DFT results

Within r2SCAN+rVV10, GaAlTeS (#156) is found to have a shortest Al–S distance of 2.39 Å, a shortest Ga–Al distance of 2.46 Å and a shortest Ga–Te distance of 2.61 Å.

Within r²SCAN, LaAlO$_3$ (#140) is found to have a shortest Al–O distance of 1.90 Å and a shortest La–O distance of 2.55 Å.

Within r²SCAN, SiC (#156) is found to have a shortest Si–C distance of 1.88 Å.

Within r2SCAN+rVV10, 1T-HfS$_2$ (#164) is found to have a shortest Hf–S distance of 2.54 Å.